DFT results

amorphous SiO2 surface bearing 4.1 OH groups per nm², tricarbonyl(trimethylenemethane)ruthenium adsorbed on a full inhibitor layer of 1,2,4-triazole (bound by triazole + OH* → C2H2N3* + H2O; 3.4 per nm²), less one molecule per cell,, 1.45 nm² cell
functional: transition-state theory on r2SCAN+rVV10
remark: not checked against measurements; one patch of a glass that a learned potential made; the slab has a lower form; with estimated vibrations
Arrhenius activation energy of molecular desorption (250 °C): 0.55 eV
log10 of the prefactor of molecular desorption in s⁻¹ (250 °C): 17.6
log10 of the rate constant of molecular desorption in s⁻¹ (150 °C): 11.0
log10 of the rate constant of molecular desorption in s⁻¹ (250 °C): 12.2
log10 of the rate constant of molecular desorption in s⁻¹ (350 °C): 13.1

amorphous InGaZnO4 with a low mass density of 5.53 g cm⁻³, O atom (bonded to 1 In and 2 Ga at 1.86 to 2.20 Å), defect-free, quenched sample 1
functional: LAK on r2SCAN geometries
remark: such values missed their lab check; a learned potential made the glass
quadrupole coupling C_Q of ¹⁷O: 3.93 MHz